DFT results

With PET-MAD-S 1.6+D3(BJ) (machine-learned potential), we obtain for AgCu2PSe4 (space group I-42m) a minimum optical phonon frequency ω_min at the Γ point (imaginary modes negative) of 22.99 1/cm.
With EAM (force field), we obtain for CuPdTi2 (space group Pm) a minimum optical phonon frequency ω_min at the Γ point (imaginary modes negative) of 81.37 1/cm.
Calculations on KTaO2 (space group R3m) with DFT-PBEsol yield a minimum optical phonon frequency ω_min at the Γ point (imaginary modes negative) of 118.6 1/cm, an average electronic part of the relative permittivity of 7.627 and a directionally averaged long-wavelength refractive index of 2.762.
Calculations on ordered LiSn0.5Ge0.5Se2 (space group I-42m) with DFT-r2SCAN yield a minimum optical phonon frequency ω_min at the Γ point (imaginary modes negative) of -81.32 1/cm.
With EAM (force field), we obtain for CoAg6 (space group R-3m) a minimum optical phonon frequency ω_min at the Γ point (imaginary modes negative) of 32.49 1/cm.
Calculations on ordered GaTe0.5S0.5 (space group P4/mmm) (in the Al2TeS lattice) with DFT-r2SCAN yield a minimum optical phonon frequency ω_min at the Γ point (imaginary modes negative) of -138.6 1/cm.
Calculations on BaGa2HfO6 (space group P4/mmm) with MACE-MPA-0 (machine-learned potential) yield a minimum optical phonon frequency ω_min at the Γ point (imaginary modes negative) of -206.6 1/cm.
With PET-MAD-S 1.6 (machine-learned potential), we obtain for ordered SnZnSe0.25S0.25Te1.5 (space group P-1) a minimum optical phonon frequency ω_min at the Γ point (imaginary modes negative) of -75.63 1/cm.